DFT results

Within r²SCAN+rVV10 with HSE06 band edges, an antimony substitutional on germanium (SbGe) in tetragonal Cu2MgGeTe4 (space group I-42m) (growth conditions giving the lowest defect formation energy) is found to have a formation energy with Fermi level in mid gap of 0.96 eV. Within DFT (r2SCAN), a silicon–hydrogen defect pair (Si(Ge)–H(i)) in argutite (germanium dioxide) is found to have a binding energy (positive if they attract) (Si_Ge(0) + H_i(+1) → Si_Ge–H_i(+1)) of 0.13 eV. Within DFT (r2SCAN), the (100) surface of orthorhombic YNiC2 (space group Amm2) (NiC2-terminated, with Y beneath) is found to have a work function of 5.32 eV. Within hybrid DFT (HSE06), the (001) surface of monoclinic Ba2Pd(AsO4)2 (space group C2/m) (O-terminated, with O and Ba beneath, from the bulk band edges) is found to have an electron affinity of 2.92 eV. A zinc vacancy (VZn) in monoclinic ZnSnSbAs (space group Cc) (growth conditions giving the lowest defect formation energy) was studied in r²SCAN+rVV10 with HSE06 band edges (remark: further charges may be stable), where its formation energy with Fermi level at valence band top (charge +2) equals 2.54 eV, its formation energy with Fermi level at valence band top (charge +1) equals 2.00 eV, its formation energy with Fermi level at valence band top (charge 0) equals 1.63 eV and its formation energy with Fermi level at valence band top (charge -2) equals 1.79 eV. Within DFT (r2SCAN), the (100) surface of tetragonal SFMO (space group I4/m) (terminated by a half layer of O, with a half layer of O and Sr2FeMoO2 beneath) is found to have a tensile surface stress averaged over directions of 0.4 N/m. Within r²SCAN+rVV10, the (010) surface of C6H12ClCuNO5 (space group Cc) (ending in H over Cl, O, CuCH2, H, OH, N, O, C, C and C2H2) is found to have a tensile surface stress averaged over directions of 0.0 N/m. Within DFT (r2SCAN), the (100) surface of monoclinic Fe3CoB4 (space group Pm) (terminated by a half layer of CoB, with FeB beneath) is found to have a mean surface energy of 2.66 J/m² and a mean tensile surface stress averaged over directions of 3.0 N/m.